Within DFT (r2SCAN), Li2Mg3W5N10 (R3m) is found to have an enthalpy of formation of -0.95 eV per atom.
Within DFT (r2SCAN), the (110) surface of Ni3GaN (Pm-3m) (no spin) is found to have a surface energy per unit area of 1.50 J m⁻².
Within DFT (r2SCAN), BaPd (P63/mmc) is found to have a mass density of 5.22 g/cm^3, a decomposition energy (negative if stable) of 67 meV atom⁻¹, an atomization energy per atom of 3.59 eV per atom and a density of states at the Fermi energy of 0.33 per eV per atom.
Na3TaSe4(110) surface (I-43m) was studied in r2SCAN+rVV10 (remark: may be polar), where its surface energy per unit area equals 0.83 J m⁻².
Within DFT (r2SCAN), CrSi11O25 (C2) is found to have a magnetic moment of 0.00 μB per atom.
CeThO4 (I41/amd) was studied in r2SCAN+rVV10, where its computed energy gap equals 2.19 eV.
SrCa2Ru2O7(100) surface (Cmc21) was studied in RPBE, where its ΔE_H (RPBE) equals -0.30 eV, its E_ads of OH (RPBE) equals 0.12 eV and its DFT-RPBE adsorption energy of atomic hydrogen minus that of OH equals -0.43 eV.
Y5Bi4Se (I4/m) was studied in r2SCAN+rVV10, where its shear modulus G equals 40 GPa and its E-modulus equals 98 GPa.